DFT (r2SCAN) predicts that rhombohedral KNbO3 (R3m) (-0.5% biaxial strain in the (10-10) plane) has a lowest optical phonon frequency at Γ (imaginary shown as negative) of 187.4 1/cm. DFT-PBEsol gives YIn₃GaN₅ (#160) (using the ScIn₃GaN₅ cell parameters) a lowest optical phonon frequency at Γ (imaginary shown as negative) of 29.88 1/cm. r²SCAN+D3(BJ) predicts that Au₂GeTe₃ (#36) (using the Au₂SiTe₃ cell parameters) has a lowest optical phonon frequency at Γ (imaginary shown as negative) of 16.61 1/cm. DFT (r2SCAN) predicts that ordered Al₀.₄Ga₀.₆P₀.₈Sb₀.₂ (#160) has a lowest optical phonon frequency at Γ (imaginary shown as negative) of 47.78 1/cm.